rev-vdW-DF2 predicts that the reaction Si2H6* → 2 SiH3* on Si-terminated NbSi2(10-12) precovered with 5.2 I per nm² (1.53 nm² cell) (remark: this method missed its lab check on clean surfaces' barriers; the layer rearranges into a higher form than its reference, and a lower one may exist; any barrier to entering the layer is left out; no saddle, and the path may rise further) has an E$_{max}$(proposed path) − E(gas-phase reactant) of 1.11 eV.